{"formula": "C11H9F2NO2", "sg": "P-1", "xc": "r2SCAN+rVV10", "energy of formation [eV/atom]": -0.37}